DFT results

gas-phase reaction ZnH(SH) → Zn + H2S; transition-state theory on ωB97M-V//PBE0-D3(BJ) (remark: not checked against measurements; spin-contaminated); lg(k∞/s⁻¹) at T = 200 °C: -17.8; lg(k∞/s⁻¹) at T = 300 °C: -12.3; lg(k∞/s⁻¹) at T = 400 °C: -8.4